At the HSE06 level, NaAlP₂ [P2₁2₁2₁] shows an energy of formation of -0.53 eV/atom.
At the r²SCAN level, TiTaReAg [P4/nmm] shows an energy of formation of -0.29 eV/atom.
According to r²SCAN+rVV10, MnHg₈P₁₄S [Cm] has an energy of formation of 0.04 eV/atom.
According to r²SCANh, Ag₃₁Au(SO₄)₈Te₈ [R3] has an energy of formation of -0.77 eV/atom.
At the r²SCAN level, Ti3WAl2Si6 [Cm] shows an energy of formation of -0.44 eV/atom.
According to r²SCAN, ZnIn₂SiN₄ [Pna2₁] has an energy of formation of -0.50 eV/atom.
According to r²SCAN, ScZr2Ge3 [Cmcm] has an energy of formation of -0.88 eV/atom.
At the HSE06 level, BiInSe₃ [R3m] shows an energy of formation of -0.49 eV/atom.
According to HSE06, Tl₂WO₆ [C2/c] has an energy of formation of -1.22 eV/atom.
At the r²SCAN level, BaCuSeF [P4/nmm] shows an energy of formation of -2.26 eV/atom.
According to r²SCAN, copper(I) hexafluorophosphate [R3̄] has an energy of formation of -2.36 eV/atom.
At the r²SCAN level, Au₂Al₃O₆ [P6̄2m] shows an energy of formation of -2.20 eV/atom.